Crystal & Case & Functional & Remark & Ga 2p3/2 core ionization energy (relative to the vacuum level of the surface with no adsorbate, calibrated using one experimental peak) [eV] \\
\hline
bare β-Ga$_{2}$O$_{3}$ (010) surface & surface Ga atom (bonded to 3 O, and to Br of the adsorbate; 0.1 Å below the adsorbate-free surface's top heavy atom; Ga-O 1.81 to 1.87 Å, Ga-adsorbate Br 2.41 Å) beside reacted HBr (split into Br (on Ga) and H (on O)), θ = 0.73 nm⁻² & r2SCAN ΔSCF on r2SCAN+rVV10 geometries & its lab check passed, but had no case like this; the surface is metastable, as it has a lower form; its calibration, in a metal, may not carry over; other products may be lower & 1124.02 \\
a-InGaZnO$_{4}$ with OH coverage of 6.9 nm⁻² & surface Ga atom (bonded to 4 O, and to N of the adsorbate; 0.9 Å below the adsorbate-free surface's top heavy atom) beside the adsorbed product of the step O-W(NtBu)2(NMe2)* + H2O → O-W(NtBu)2(OH)* + HNMe2 (earlier: W(NtBu)2(NMe2)2 binds at O-H and loses NMe2 as HNMe2), θ = 0.86 nm⁻² & r2SCAN ΔSCF on r2SCAN+rVV10 geometries & its lab check passed, but had no case like this; one small patch, and a learned potential made the glass; the surface is metastable, as it has a lower form; its calibration, in a metal, may not carry over; the product may have lower forms & 1121.78 \\
bare (110) face of GaAs & surface Ga atom (bonded to 3 As, and to O of the adsorbate; 0.4 Å below the adsorbate-free surface's top heavy atom; one of 3 alike) beside reacted N2O (split into N2 (with no bond to the surface) and O (on Ga)), θ = 0.74 nm⁻² & PBEsol ΔSCF on r2SCAN+rVV10 geometries & its lab check passed, but had no case like this; its calibration, in a metal, may not carry over; other products may be lower & 1121.67 \\